DFT results

Q: What does PBEsol give for magnesium molybdate (MgMoO4) (P21/c, No. 14)?
A: The shear modulus (VRH average) is 7.46 GPa, the polycrystalline Young's modulus (Hill) is 18.70 GPa, the Poisson's ratio (Hill) is 0.253, the polycrystalline longitudinal elastic wave velocity vl is 3.443 km/s and the vt (polycrystal) is 1.979 km/s.

Task: estimate the rigid-ion Morse (force field) result for SnZn2Mg2SiO8 (C2/m, No. 12).
Answer: shear modulus (VRH average) 71.16 GPa, polycrystalline Young's modulus (Hill) 185.3 GPa, Poisson's ratio (Hill) 0.302, polycrystalline longitudinal elastic wave velocity vl 7.074 km/s, vt (polycrystal) 3.766 km/s and elastic Debye temperature θD 567.9 K